Compound, Symmetry, Case, Theory, Remark, Result
titanium disilicide, Cmcm, "diffusion of interstitial B, on the way B takes a site of Si and pushes that atom out, in the slowest direction, along [010]", PBEsol + harmonic transition-state theory on rescaled r2SCAN geometries and vibrations, "not checked against measurements; one hop wasn't confirmed by a DFT saddle, so a barrier may be higher; most of the impurity would be trapped at vacancies, so a measured diffusivity would be lower; reaching this path from the most stable site may cost more", log₁₀ D (D in m²/s) at 100 °C -27.9; log₁₀ D (D in m²/s) at 400 °C -17.6; log₁₀ D (D in m²/s) at 800 °C -12.9; activation energy for diffusion from the Arrhenius slope at 400 °C 1.69 eV; log10 of the diffusion pre-exponential factor D_0 (m²/s) at 400 °C -5.0
amorphous In-Ga oxide (In:Ga = 3:1), -, "Ga atom (bonded to 5 O; to 6 O without the defect; 2.11 Å from the defect) at an O vacancy holding one H (charge +1; as H on metal; the missing O was bonded to 3 In and 1 Ga; nearest metals In at 2.0 Å, In at 2.1 Å, Ga at 2.1 Å, In at 2.7 Å and Ga at 3.7 Å)", HSE06 on r2SCAN geometries, such values missed their lab check; a learned potential made the glass, ⁷¹Ga quadrupole coupling C_Q (eQV_zz/h) 14.4 MHz
elementary step N₂O* → N₂* + O* on CO-covered Rh(111) with 9.9 preadsorbed CO per nm², -, 1.01 nm² cell, optB88-vdW//rev-vdW-DF2, the same calculation in rev-vdW-DF2 missed its lab check on clean surfaces' barriers; the saddle is mainly another motion than the bond's breaking, "activation energy (E_a) relative to the adsorbed reactant state 0.86 eV; reverse reaction barrier with respect to separately adsorbed products 2.74 eV; E_TS − E(gas-phase reactant) 0.27 eV; TS energy shift, covered minus clean surface, gas-referenced 0.74 eV"
AlIr, Pm3̄m, "unsupported nanowire of diameter 2.44 nm with its axis along [100], made, 104 atoms per repeat, as Al52Ir52, 300 K, current along the wire", PBEsol on rescaled r2SCAN geometries, not checked against measurements, ballistic conductance at E − E_F = -0.2 eV 35.6 G₀; ballistic conductance at E − E_F = -0.1 eV 33.3 G₀; ballistic conductance at E − E_F = +0.1 eV 29.4 G₀; ballistic conductance at E − E_F = +0.2 eV 28.4 G₀
clean NiSi(010) surface (indexed in Pnma with b as the shortest axis), -, "C atom (bonded to 3 H and C; one of 2 alike) of intact adsorbed acetylacetone (enol), coverage 0.89 per nm²", r2SCAN ΔSCF on r2SCAN+rVV10 geometries, "not checked against measurements; the thin slab distorts; the surface is metastable, as it has a lower form", "core-level C 1s binding-energy shift (relative to C bonded to 3 H and C in gaseous Hacac, a mean over 2 such atoms, after adding the adsorbate-free surface's work function) -1.20 eV; initial-state part of the C 1s shift (relative to C bonded to 3 H and C in gaseous Hacac, a mean over 2 such atoms, after adding the adsorbate-free surface's work function) 0.82 eV; final-state (screening) part of the C 1s shift (relative to C bonded to 3 H and C in gaseous Hacac, a mean over 2 such atoms, after adding the adsorbate-free surface's work function) -2.02 eV"
surface step SiHOC(CH₃)(CHC(CH₃)(O))* → acac* + SiH* on the Co/Si-terminated CoSi₂(110) surface, -, acac: acetylacetonate, r2SCAN+rVV10//rev-vdW-DF2, "the same calculation in rev-vdW-DF2 missed its lab check; the surface itself rearranges; only an estimate, as no saddle converged", activation energy (E_a) relative to the adsorbed reactant state 0.54 eV
single H₂O (molecular or dissociated into 2 OH) in a-InGaO (In:Ga = 1:5), -, "at a site beside a void where it rests at charge 0 as two hydroxyls, with O bonded to Ga at 1.97 Å, Ga at 2.12 Å, and O bonded to Ga at 1.93 Å, In at 2.17 Å, Fermi level at the conduction band minimum, against water vapour", HSE06 hybrid DFT, "a learned potential made the glass; not checked against measurements, and a related check on crystals missed; without dispersion; one site in one model", formation energy in charge state 0 -0.82 eV
wurtzite GaN, P63mc, "As on N's site next to interstitial N, net spin 1 μB at charge +2 and 0 μB at charge +1", DD-r2SCAN, "it has rearranged away from the named sites; one charge is never the lowest (negative U); the pair isn't bound at some charges; such barriers missed their lab check, and real ones can be far lower", "classical barrier for electron capture at charge state +2 (configuration-coordinate diagram) 1.02 eV; non-radiative electron-capture barrier by Marcus theory, starting from charge state +2 1.14 eV; ΔE_b for hole capture, q = +1 (classical, from potential energy curves along the configuration coordinate) 0.28 eV; E_b (Marcus), hole capture, q = +1 0.21 eV"
"RuO₂/o-Hf₀.₅Zr₀.₅O₂/RuO₂ stack in short circuit ((001)-oriented Pca2_1 film, O-terminated (100) electrodes)", -, "8 cation planes thick, ordered alloy, rutile RuO2 strained to fit the film, abrupt single-domain model, polarization counted from cubic fluorite, with 1 O removed for each outermost cation at its top interface, polarized away from the top interface", RPBE on r2SCAN+rVV10 geometries, not checked against measurements; an electrode reconstructed; an energy is sensitive to spin; the reference film became distorted at an interface; includes any change in the interface's reconstruction, "energy relative to the stoichiometric interface (O₂ reference at 0 K, uncorrected) 2.08 eV per O removed"
the reaction CH3CH2I* → CH3CHI* + H* on Mo(110) precovered with 4.5 N(CH3)2 per nm², -, 1.12 nm² cell, harmonic transition-state theory on r2SCAN+rVV10//rev-vdW-DF2, "the same calculation in rev-vdW-DF2 missed its lab check on clean surfaces' barriers; the layer rearranges into a higher form than its reference, and a lower one may exist; may be too fast, as any rise to the separated fragments isn't counted; a reactant or product has no intact minimum; further bonds break past the saddle", "common logarithm of the reaction probability per surface collision from the gas phase at 300 °C, layer blocking not included -13.8"
clean AlN(101̄0), -, "ordered monolayer of the thiol C6HF5S (R-SH → RS* + H*, R = pentafluorophenyl, H* on a surface anion)", optB88-vdW on rev-vdW-DF2 geometries, "not checked against measurements; a small difference, which magnifies errors", reaction energy per additional molecule as coverage goes from 2.59 to 3.24 nm⁻² (negative if favourable) -3.9 eV; reaction energy per additional molecule as coverage goes from 3.24 to 4.32 nm⁻² (negative if favourable) -2.1 eV
wurtzite ZnO, P63mc, "Ir on Zn's site, net spin 0 μB at charge +3 and 1 μB at charge +2", HSE06 + one-dimensional multiphonon theory, "the repulsion is overstated; such values missed their lab check badly, and real capture can be far faster", σ_p(T = 300 K) for direct multiphonon capture of a hole at a defect of charge +2 2e-20 cm²; σ_p(T = 150 K) for direct multiphonon capture of a hole at a defect of charge +2 4.1e-22 cm²; σ_p(T = 450 K) for direct multiphonon capture of a hole at a defect of charge +2 1.2e-19 cm²; direct multiphonon hole capture coefficient at 300 K for the defect in charge state +2 1.8e-13 cm³/s; activation energy of the hole capture cross section near 300 K for charge state +2 0.13 eV
amorphous In-Ga-Zn oxide (In:Ga:Zn = 2:1:1), -, "Zn atom (bonded to 4 O; 3.89 Å from the defect) at an O vacancy (charge +2; the missing O was bonded to 1 In, 2 Ga and 1 Zn; nearest metals Ga at 2.1 Å, Ga at 2.3 Å, In at 2.7 Å, Ga at 3.0 Å and Zn at 3.0 Å)", r2SCAN meta-GGA, "not checked against measurements; a learned potential made the glass; includes a lasting rearrangement of the glass; without the cell's charged background, about 0.2 eV higher per unit of positive charge; with the core hole its sign may differ", "initial-state Zn 1s core-level shift (CLS) from the mean Zn binding energy in the defect-free film -0.12 eV; Zn 1s binding energy shift without final-state effects, relative to the same atom in the absence of the defect 0.05 eV"
"OH-terminated a-Al₂O₃, reconstructed, then dosed with HF at 7.2 nm⁻²", -, "recoil ejection of AlF2 from the surface, kick along the outward normal to the group AlF2 as a whole, which has 1 Al-O and 2 Al-F bonds to the surface and whose Al lies 1.99 Å below the highest atom, 1.11 nm² cell at 0 K", HSE06 on r2SCAN geometries, not checked against measurements; a learned potential made the glass, frozen-fragment dissociation energy for loss of neutral AlF₂ 9.43 eV
4H-silicon carbide, -, "pair made of an Al dopant on a Si site and C on the Si site, 4H polytype, charge -1, on the Si site with 4 C at 1.88 to 1.89 Å, atom: Al with 4 C at 1.97 to 2.01 Å, part of the defect", r2SCAN ΔSCF, "such values missed their lab check, which had only other elements", "Al 2p XPS chemical shift vs. Al on the Si site (q = -1) 0.01 eV; Al 2p BE shift due to initial-state effects, relative to the Al-on-Si defect at q = -1 0.03 eV; core-hole screening contribution to the Al 2p binding-energy shift with respect to substitutional Al_Si with charge -1 -0.02 eV"
first transition state for oxidising the Si-Si bond of the cluster Si(SiH₃)(OH)₂-SiH₃ (modelling silicon) with HO₂⁻ in water, -, "6 further explicit waters, etchant at 1 mol/L, multistep oxidation; at this point: Si-O forms", ωB97M-V/SMD//B3LYP-D4, -, bond order (Wiberg) of the Si–Si linkage to the departing fragment 0.85; net atomic charge of the silicon centre from intrinsic atomic orbitals 1.11 e; IAO atomic charge on the departing Si atom 0.24 e; Wiberg index of the developing Si···O bond 0.26